First-principles data

orthorhombic BeNiTi2P2 (Pmn21, orthorhombic) / r2SCAN / formation enthalpy: -0.97 eV per atom
RbMo3Te3 (P63/m) / r2SCAN / volume per atom: 28.7 Å³ per atom
LiScSiO4 (Pnma) / HSE06 / formation enthalpy: -3.12 eV per atom
BaTi(AsO4)2 (C2/m) / r2SCANh / calculated minimum vertical gap between the valence and conduction bands: 4.07 eV / D_calc: 4.36 g/cc / formation energy with respect to competing phases: -24 meV per atom
cubic Co16W6Si7 (Fm-3m, cubic) / r2SCAN / net magnetic moment μ: 0.00 μB/atom
orthorhombic NiNa2O2 (Immm, orthorhombic), ISPIN = 1 / r2SCAN / D_calc: 3.74 g/cc / cohesive energy per atom: 3.88 eV per atom
orthorhombic RuOF3 (Cmc21, orthorhombic) / r2SCAN+rVV10 / calculated minimum vertical gap between the valence and conduction bands: 1.11 eV
Rb4BaS3 (Imm2) / r2SCAN+rVV10 / D_calc: 2.89 g/cc / formation energy with respect to competing phases: 101 meV per atom / cohesive energy per atom: 3.28 eV per atom